Crystal, Symmetry, System, Theory, Remark, Classical capture barrier from the configuration-coordinate curves (hole capture at charge +2) [eV]
monoclinic HfO₂, P2₁/c, "H–N defect pair (Hᵢ–N_{O}), O site with Hf coordination number 3 and average bond distance 2.08 Å, supercell moment 1 μB for charge +3, 0 μB for charge +2, metastable atomic arrangement for charge +3", HSE06 hybrid DFT, "it has rearranged away from the named sites; one charge is never the lowest (negative U); the pair isn't bound at some charges; the host also self-traps holes; such barriers missed their lab check, and real ones can be far lower", 0.11